DFT results

ordered Ta₀.₅Nb₀.₅Mo in P2/m, monoclinic; PBEsol; average DOS within approximately ±0.2 eV of the Fermi level: 0.641 states/eV per atom; average v_F: 6.321 10⁵ m/s; VRH shear modulus G: 83.89 GPa; aggregate Young's modulus Y (VRH): 225.2 GPa; Drude plasma energy ħω_p averaged over directions: 7.813 eV; ρ_0λ averaged over transport directions: 6.869 10⁻¹⁶ Ω m²